{"compound": "Lu2SSe2", "space_group": "Immm", "system": "uniaxial [001] strain of -2%", "method": "SevenNet-0 (machine-learned potential)", "V/N [Å³/atom]": 26.0}
{"compound": "AuNiF6", "space_group": "P-3", "method": "r2SCAN", "V/N [Å³/atom]": 12.6}
{"compound": "Si3CSe8", "space_group": "C2", "method": "DD-PBE0", "calculated direct band gap [eV]": 2.828}
{"compound": "Cr2Cu3Ge", "space_group": "P63/mmc", "method": "OFR2", "remark": "not the ground state", "V/N [Å³/atom]": 13.3}
{"compound": "Ba2Ag2Pd2Sb3", "space_group": "I-4m2", "method": "r2SCAN", "average DOS within approximately ±0.2 eV of the Fermi level [states/eV per atom]": 0.192, "Voigt–Reuss–Hill shear modulus [GPa]": 25.82, "polycrystalline Young's modulus (Hill) [GPa]": 67.43, "single-crystal elastic constant C11 [GPa]": 98.18, "single-crystal elastic constant C12 [GPa]": 30.68, "single-crystal elastic constant C13 [GPa]": 40.80}
{"compound": "Cd3HgSe4", "space_group": "R3m", "method": "PET-MAD-S 1.6 (machine-learned potential)", "single-crystal elastic constant C44 [GPa]": 12.43, "ν (Hill average)": 0.363, "aggregate compressional wave velocity VP [km/s]": 3.318, "transverse elastic wave velocity in the polycrystal [km/s]": 1.540, "Debye temperature ΘD from the average sound velocity [K]": 167.9}
{"compound": "Li2HgSiS2Se2", "space_group": "Fmm2", "method": "r2SCAN", "calculated band-gap energy [eV]": 1.63}
{"compound": "Sc2Pd11AuIn2", "space_group": "I4/mmm", "method": "PBEsol", "average DOS within approximately ±0.4 eV of the Fermi level [states/eV per atom]": 0.626}